Computed values

## 4H-carborundum, P_{C}-Cl_{C} associate, 4H polytype, charge -1, C1 symmetry
RPBE at r2SCAN's lattice results
mean P–Si distance (defect P to 4 Si neighbours): 2.126 Å